Task: estimate the HSE06 ΔSCF on r²SCAN+rVV10 geometries result for a C atom (in C3H9Si; bonded to 3 H and Si; one of 3 alike) of the adsorbed product of the step O-H* + SiMe3(NMe2) → O-SiMe3* + HNMe2 on α-quartz SiO2(10-10) with 7.6 vicinal silanols per nm² (coverage = 0.76/nm2) (remark: not checked against measurements; the product may have lower forms).
Answer: C 1s CLS (reference: C bonded to 3 H and 1 Si in gaseous TMSDMA) -0.18 eV

Q: What does PBEsol ΔSCF on r²SCAN+rVV10 geometries give for a C atom (in C8H25HfN4; bonded to 3 H and N; one of 8 alike) of reacted Hf(NMe2)4 (turned into C8H25HfN4 (with H from the slab, on Hf and O)) on amorphous HfO₂ with a surface OH density of 6.7 nm⁻² (coverage = 0.84/nm2) (remark: not checked against measurements; one small patch, and a learned potential made the glass; other products may be lower)?
A: The C 1s XPS peak shift in binding energy, with C bonded to 3 H and one N in vapor-phase Hf(NMe2)4 set to zero is -0.70 eV.